Compound & Symmetry & Theory & Result \\
\hline
Ca3PtGa3Si2 & P-62m & r²SCAN & field gradient Vzz (Ca) -0.72 ×10²¹ V/m²; field gradient's asymmetry (Ca) 0.58; quadrupole coupling size (Ca) 0.712 MHz; highest NQR line (Ca) 0.147 MHz; field gradient Vzz (Ga) -6.05 ×10²¹ V/m²; field gradient's asymmetry (Ga) 0.25 \\
CoGa5Nb & No. 123 & r²SCAN & resistivity times mean free path along worst axis 27.2 ×10⁻¹⁶ Ω m² \\
Ru5Si3 & No. 55 & r²SCAN & elastic constant (C44) 140 GPa; elastic constant (C55) 150 GPa; elastic constant (C66) 118 GPa \\
C2Cr4GeZn & No. 187 & r²SCAN & magnetisation 0.071 T; spin polarisation at Fermi level -31 % \\
C20H40CuN6O8 & No. 2 & HSE06 & calculated least direct gap 4.28 eV \\
BaBiO6Ta & No. 163 & HSE06 & calculated band gap 2.96 eV \\
C13H13NO6 & No. 2 & r2SCAN+rVV10 & electron mass (at 11° from [110]) 3.5 m_e; electron mass (at 9° from [1−10]) 10 m_e \\
AsCo6Mn5 & No. 71 & r²SCAN & elastic constant (C44) 144 GPa; elastic constant (C55) 82.1 GPa; elastic constant (C66) 147 GPa \\
Ag2Ba2Ca & No. 127 & r²SCAN & absorption of a small sphere in water (400 to 700 nm) 39 μm²/μm³; absorption of a small sphere in water (700 to 1350 nm) 6.8 μm²/μm³ \\
Ac2O10Ti3Tl2 & No. 139 & r2SCAN+rVV10 & electron density of states mass 1.1 m_e; effective density of conduction states at 300 K 3.1e+19 per cm³; distance to the next conduction band 0.59 eV; hole mass 1.1 m_e; hole density of states mass 3.8 m_e; effective density of valence states at 300 K 1.9e+20 per cm³ \\
Fe5O13P3 & No. 11 & r2SCAN+U & electrons per atom (filled shells, Fe 3d) 6.1; band centre from the valence band top (filled shells, Fe 3d) -4.07 eV; electrons per atom (filled shells, P 3p) 1.0; band centre from the valence band top (filled shells, P 3p) -6.86 eV; electrons per atom (filled shells, O 2p) 5.1; band centre from the valence band top (filled shells, O 2p) -4.64 eV \\
Cu2Te3Ti & No. 12 & r²SCAN & mean Bader charge (Cu) 0.13 e; mean Bader charge (Ti) 1.49 e; mean Bader charge (Te) -0.58 e \\
La4SSe3 & No. 65 & r2SCAN+rVV10 & nearest neighbours (La–S) 2.93 Å; nearest neighbours (La–Se) 3.02 Å \\
Al11CaRu & No. 12 & r²SCAN & states at the Fermi level per eV per atom of its element (Ca 3d) 0.27; states at the Fermi level per eV per atom of its element (Ru 4d) 0.55; states at the Fermi level per eV per atom of its element (Al 3p) 0.23 \\
C22H36N4O8 & P-1 & r2SCAN+rVV10 shifted to the HSE06 gap & refractive index at 589 nm (at 22° from a) 1.55; refractive index at 589 nm (at 47° from b) 1.71; refractive index at 589 nm (at 29° from c) 1.76 \\
Ce2PaRb3Te6 & No. 12 & r2SCAN+rVV10 & states at the Fermi level per eV per atom of its element (Ce 5d) 0.47; states at the Fermi level per eV per atom of its element (Ce 4f) 1.79; states at the Fermi level per eV per atom of its element (Pa 6d) 0.54; states at the Fermi level per eV per atom of its element (Pa 5f) 2.33; states at the Fermi level per eV per atom of its element (Te 5s) 0.003; states at the Fermi level per eV per atom of its element (Te 5p) 0.033 \\
Mg30NiO32Zn & No. 123 & r2SCAN+U & effective density of valence states at 300 K 9e+19 per cm³; distance to the next valence band of its spin 0.30 eV; distance to the valence top of the other spin 0.66 eV \\
CaIn4Sc3 & No. 166 & r²SCAN & resistivity times mean free path along worst axis 20.3 ×10⁻¹⁶ Ω m² \\
F8GeK2Rb & No. 10 & r²SCAN & electrons per atom (filled shells, Rb 4p) 6.0; band centre from the valence band top (filled shells, Rb 4p) -6.73 eV; electrons per atom (filled shells, K 3p) 6.0; band centre from the valence band top (filled shells, K 3p) -9.14 eV; electrons per atom (filled shells, Ge 4s) 0.5; band centre from the valence band top (filled shells, Ge 4s) -6.32 eV \\
Pt4Rh3Ta2 & No. 12 & r²SCAN & volume 15.1 Å³ per atom \\
Ag5AsO6 & No. 12 & r²SCAN & permittivity at 633 nm (ε1) 1.7; permittivity at 633 nm (ε2) 2.7 \\
BiO4V & No. 63 & r²SCAN & mean electron effective mass 1.10 electron masses \\
Ca2Ga3NiZn4 & No. 115 & r²SCAN & formation energy -0.33 eV per atom \\
Cs2F10OSb2 & No. 13 & r²SCAN & calculated band gap 5.10 eV \\